Calculated properties

| Formula | Symmetry | System | Theory | Remark | Theoretical largest eigenvalue gap in the neighborhood of the Fermi level [eV] | Theoretical HOMO-LUMO energy gap ΔE_HL [eV] |
|---|---|---|---|---|---|---|
| Cd3 Hg2 Te5 | Cm | point defect Te(Hg)^{×} (site 2 of 2), supercell of 30 atoms | r²SCAN+D4 | - | 0.637 | 0.637 |
| Al2 Ga3 N8 Sc3 | C2/m | - | LC-ωPBE | - | 8.115 | 8.115 |
| La2 Na1 Te4 Tl1 | P2/m | - | HSE06 | - | 1.570 | 1.570 |
| Mg1 O6 V2 | C2/m | - | HSE06 | doubtful: this method may have relaxed the cell to another structure than the given one | 4.103 | 4.103 |